Simulation summary

crystal; system; theory; remark; E_seg^FS, solute from a bulk substitutional site in Rh to the TiN fracture surface (negative = binding) [eV]
Ni at the Rh/TiN coincidence phase boundary with (111) planes facing each other and N-terminated TiN; area per solute 1.00 nm², supercell with 16:13 surface cells, rotation angle 13.9°, in-plane strains in TiN of -0.4% and -0.4%; r2SCAN; "not checked against measurements; an idealized interface, with no sites tried inside the TiN; the host has moments that may be an artifact"; -0.28